Simulation summary

crystal & space group & case & theory & remark & result \\
\hline
BaLa$_2$PtO$_5$ & P4/mbm & conduction electrons & HSE06 + SOC & - & thermopower at 900 K for a doping level of 1e+18 cm⁻³ -650 μV/K; thermopower at 900 K for a doping level of 1e+19 cm⁻³ -453 μV/K; thermopower at 900 K for a doping level of 1e+20 cm⁻³ -260 μV/K; thermopower at 900 K for a doping level of 1e+21 cm⁻³ -101 μV/K \\
Mg(HSeO3)2 & P21/c & holes & HSE06 + SOC & The holes are so heavy that they may hop rather than move in bands, which the calculation assumes & thermopower at 900 K for a doping level of 1e+18 cm⁻³ 824 μV/K; thermopower at 900 K for a doping level of 1e+19 cm⁻³ 626 μV/K; thermopower at 900 K for a doping level of 1e+20 cm⁻³ 427 μV/K; thermopower at 900 K for a doping level of 1e+21 cm⁻³ 226 μV/K \\
chalcopyrite ZnGeAs2 & I-42d & holes & HSE06 + SOC & - & thermopower at 900 K for a doping level of 1e+18 cm⁻³ 602 μV/K; thermopower at 900 K for a doping level of 1e+19 cm⁻³ 412 μV/K; thermopower at 900 K for a doping level of 1e+20 cm⁻³ 231 μV/K; thermopower at 900 K for a doping level of 1e+21 cm⁻³ 99 μV/K \\
Sr(BF$_4$)$_2$ & P$\bar{3}$m1 & conduction electrons & HSE06 + SOC & - & thermopower at 900 K for a doping level of 1e+18 cm⁻³ -591 μV/K; thermopower at 900 K for a doping level of 1e+19 cm⁻³ -394 μV/K; thermopower at 900 K for a doping level of 1e+20 cm⁻³ -204 μV/K; thermopower at 900 K for a doping level of 1e+21 cm⁻³ -68 μV/K \\
SrBi2F8 & C2/m & electrons & r2SCAN + SOC & - & thermopower at 900 K for a doping level of 1e+18 cm⁻³ -808 μV/K; thermopower at 900 K for a doping level of 1e+19 cm⁻³ -609 μV/K; thermopower at 900 K for a doping level of 1e+20 cm⁻³ -411 μV/K; thermopower at 900 K for a doping level of 1e+21 cm⁻³ -210 μV/K \\
MgZnSe$_2$ & Pmn2$_1$ & positive charge carriers (holes) & HSE06 + SOC & - & thermopower at 900 K for a doping level of 1e+18 cm⁻³ 688 μV/K; thermopower at 900 K for a doping level of 1e+19 cm⁻³ 490 μV/K; thermopower at 900 K for a doping level of 1e+20 cm⁻³ 296 μV/K; thermopower at 900 K for a doping level of 1e+21 cm⁻³ 128 μV/K \\
LaAu$_3$Sc$_4$O$_{12}$ & Im$\bar{3}$ & positive charge carriers (holes) & r2SCAN + SOC & - & thermopower at 900 K for a doping level of 1e+18 cm⁻³ 825 μV/K; thermopower at 900 K for a doping level of 1e+19 cm⁻³ 627 μV/K; thermopower at 900 K for a doping level of 1e+20 cm⁻³ 428 μV/K; thermopower at 900 K for a doping level of 1e+21 cm⁻³ 228 μV/K \\
MgAl2Cl8 & C2/c & electrons & r2SCAN + SOC & - & thermopower at 900 K for a doping level of 1e+18 cm⁻³ -541 μV/K; thermopower at 900 K for a doping level of 1e+19 cm⁻³ -345 μV/K; thermopower at 900 K for a doping level of 1e+20 cm⁻³ -161 μV/K \\
AlB2-type MgB$_2$ & - & conduction electrons & r2SCAN + SOC & The undoped crystal's own electrons and holes change the coefficient by 10 μV/K or more up to 10²¹ per cm³ at 300 K, up to 10²¹ at 600 K and up to 10²¹ at 900 K, and the second set's often at heavier doping and lower temperature too. Those values, of which some even have their sign reversed, hang on the overlap, and on giving electrons and holes the same relaxation time. r2SCAN can close a real gap. HSE06 gives these bands no gap & thermopower at 900 K for a doping level of 1e+18 cm⁻³ 8 μV/K; thermopower at 900 K for a doping level of 1e+19 cm⁻³ 8 μV/K; thermopower at 900 K for a doping level of 1e+20 cm⁻³ 8 μV/K; thermopower at 900 K for a doping level of 1e+21 cm⁻³ 8 μV/K \\
BaMg(SO$_4$)$_2$ & R$\bar{3}$ & conduction electrons & r2SCAN + SOC & - & thermopower at 900 K for a doping level of 1e+18 cm⁻³ -577 μV/K; thermopower at 900 K for a doping level of 1e+19 cm⁻³ -381 μV/K; thermopower at 900 K for a doping level of 1e+20 cm⁻³ -205 μV/K; thermopower at 900 K for a doping level of 1e+21 cm⁻³ -109 μV/K \\
alpha-ZnP$_2$O$_6$ & - & conduction electrons & r2SCAN + SOC & - & thermopower at 900 K for a doping level of 1e+18 cm⁻³ -541 μV/K; thermopower at 900 K for a doping level of 1e+19 cm⁻³ -344 μV/K; thermopower at 900 K for a doping level of 1e+20 cm⁻³ -161 μV/K \\
Cs$_2$Al$_2$O(PO$_4$)$_2$ & P$\bar{1}$ & positive charge carriers (holes) & HSE06 + SOC & The holes are so heavy that they may hop rather than move in bands, which the calculation assumes & thermopower at 900 K for a doping level of 1e+18 cm⁻³ 845 μV/K; thermopower at 900 K for a doping level of 1e+19 cm⁻³ 647 μV/K; thermopower at 900 K for a doping level of 1e+20 cm⁻³ 449 μV/K; thermopower at 900 K for a doping level of 1e+21 cm⁻³ 250 μV/K \\
SrHg$_2$Sn$_2$ & C2/m & conduction electrons & r2SCAN + SOC & The undoped crystal's own electrons and holes change the coefficient by 10 μV/K or more up to 10²¹ per cm³ at 300 K, up to 10²¹ at 600 K and up to 10²¹ at 900 K, and the second set's often at heavier doping and lower temperature too. Those values hang on the overlap, and on giving electrons and holes the same relaxation time. r2SCAN can close a real gap & thermopower at 900 K for a doping level of 1e+18 cm⁻³ -11 μV/K; thermopower at 900 K for a doping level of 1e+19 cm⁻³ -11 μV/K; thermopower at 900 K for a doping level of 1e+20 cm⁻³ -11 μV/K; thermopower at 900 K for a doping level of 1e+21 cm⁻³ -12 μV/K \\
In2SeS & R3m & holes & r2SCAN + SOC & The undoped crystal's own electrons and holes change the coefficient by 10 μV/K or more up to 10¹⁸ per cm³ at 300 K, up to 10¹⁹ at 600 K and up to 10²⁰ at 900 K, and the second set's often at heavier doping and lower temperature too. Those values, of which some even have their sign reversed, hang on the gap, and on giving electrons and holes the same relaxation time. r2SCAN usually makes a gap too narrow. HSE06 gives these bands a gap of 0.49 eV & thermopower at 900 K for a doping level of 1e+18 cm⁻³ -52 μV/K; thermopower at 900 K for a doping level of 1e+19 cm⁻³ 7 μV/K; thermopower at 900 K for a doping level of 1e+20 cm⁻³ 196 μV/K; thermopower at 900 K for a doping level of 1e+21 cm⁻³ 88 μV/K \\
Sr6SnO8 & Fm-3m & electrons & r2SCAN + SOC & - & thermopower at 900 K for a doping level of 1e+18 cm⁻³ -520 μV/K; thermopower at 900 K for a doping level of 1e+19 cm⁻³ -324 μV/K; thermopower at 900 K for a doping level of 1e+20 cm⁻³ -145 μV/K \\
CaFe2O4-type SrY$_2$O$_4$ & - & positive charge carriers (holes) & r2SCAN + SOC & - & thermopower at 900 K for a doping level of 1e+18 cm⁻³ 813 μV/K; thermopower at 900 K for a doping level of 1e+19 cm⁻³ 615 μV/K; thermopower at 900 K for a doping level of 1e+20 cm⁻³ 417 μV/K; thermopower at 900 K for a doping level of 1e+21 cm⁻³ 225 μV/K \\
Ca$_2$Nb$_2$O$_7$ & Cmc2$_1$ & positive charge carriers (holes) & HSE06 + SOC & - & thermopower at 900 K for a doping level of 1e+18 cm⁻³ 790 μV/K; thermopower at 900 K for a doping level of 1e+19 cm⁻³ 592 μV/K; thermopower at 900 K for a doping level of 1e+20 cm⁻³ 394 μV/K; thermopower at 900 K for a doping level of 1e+21 cm⁻³ 201 μV/K \\
CuAlOSe & P4/nmm & conduction electrons & HSE06 + SOC & - & thermopower at 900 K for a doping level of 1e+18 cm⁻³ 64 μV/K; thermopower at 900 K for a doping level of 1e+19 cm⁻³ 63 μV/K; thermopower at 900 K for a doping level of 1e+20 cm⁻³ 53 μV/K; thermopower at 900 K for a doping level of 1e+21 cm⁻³ -44 μV/K \\
SnN2S2 & C2/m & electrons & r2SCAN + SOC & - & thermopower at 900 K for a doping level of 1e+18 cm⁻³ -696 μV/K; thermopower at 900 K for a doping level of 1e+19 cm⁻³ -498 μV/K; thermopower at 900 K for a doping level of 1e+20 cm⁻³ -300 μV/K; thermopower at 900 K for a doping level of 1e+21 cm⁻³ -107 μV/K \\
LaTiNbO$_6$ & C2 & conduction electrons & HSE06 + SOC & - & thermopower at 900 K for a doping level of 1e+18 cm⁻³ -830 μV/K; thermopower at 900 K for a doping level of 1e+19 cm⁻³ -632 μV/K; thermopower at 900 K for a doping level of 1e+20 cm⁻³ -434 μV/K; thermopower at 900 K for a doping level of 1e+21 cm⁻³ -237 μV/K \\
alpha-V$_2$O$_5$ & Pmmn & conduction electrons & r2SCAN + SOC & - & thermopower at 900 K for a doping level of 1e+18 cm⁻³ -779 μV/K; thermopower at 900 K for a doping level of 1e+19 cm⁻³ -581 μV/K; thermopower at 900 K for a doping level of 1e+20 cm⁻³ -384 μV/K; thermopower at 900 K for a doping level of 1e+21 cm⁻³ -192 μV/K \\
CdGaAsS & R3m & positive charge carriers (holes) & r2SCAN + SOC & The undoped crystal's own electrons and holes change the coefficient by 10 μV/K or more up to 10¹⁸ per cm³ at 900 K, and the second set's often at heavier doping and lower temperature too. Those values hang on the gap, and on giving electrons and holes the same relaxation time. r2SCAN usually makes a gap too narrow. HSE06 gives these bands a gap of 1.30 eV & thermopower at 900 K for a doping level of 1e+18 cm⁻³ 596 μV/K; thermopower at 900 K for a doping level of 1e+19 cm⁻³ 417 μV/K; thermopower at 900 K for a doping level of 1e+20 cm⁻³ 238 μV/K; thermopower at 900 K for a doping level of 1e+21 cm⁻³ 97 μV/K \\
BaPtGe & P2$_1$3 & conduction electrons & r2SCAN + SOC & The undoped crystal's own electrons and holes change the coefficient by 10 μV/K or more up to 10²¹ per cm³ at 300 K, up to 10²¹ at 600 K and up to 10²¹ at 900 K, and the second set's often at heavier doping and lower temperature too. Those values, of which some even have their sign reversed, hang on the overlap, and on giving electrons and holes the same relaxation time. HSE06 gives these bands no gap & thermopower at 900 K for a doping level of 1e+18 cm⁻³ 16 μV/K; thermopower at 900 K for a doping level of 1e+19 cm⁻³ 16 μV/K; thermopower at 900 K for a doping level of 1e+20 cm⁻³ 15 μV/K; thermopower at 900 K for a doping level of 1e+21 cm⁻³ 10 μV/K \\
Mg$_3$ZnO$_4$ & Pm$\bar{3}$m & positive charge carriers (holes) & HSE06 + SOC & - & thermopower at 900 K for a doping level of 1e+18 cm⁻³ 776 μV/K; thermopower at 900 K for a doping level of 1e+19 cm⁻³ 578 μV/K; thermopower at 900 K for a doping level of 1e+20 cm⁻³ 380 μV/K; thermopower at 900 K for a doping level of 1e+21 cm⁻³ 182 μV/K \\